Calculated properties

With PBEsol ΔSCF on r²SCAN+rVV10 geometries, we obtain for a surface O atom (bonded to Si, and to C of the adsorbate; accepting an H bond from O; 0.4 Å below the adsorbate-free surface's top heavy atom) beside reacted CH2 (turned into CH3 (with H from the slab, on O)) on amorphous SiO2 with 4.1 OH groups/nm² (surface concentration Γ = 0.69 nm⁻²) (remark: its lab check passed, but had no case like this; one small patch, and a learned potential made the glass; the surface is metastable, as it has a lower form; other products may be lower) a core-level O 1s binding energy (from the vacuum level of the adsorbate-free surface, calibrated to one measured line) of 538.71 eV and a core-level O 1s binding-energy shift (relative to the substrate's own line) of 0.55 eV.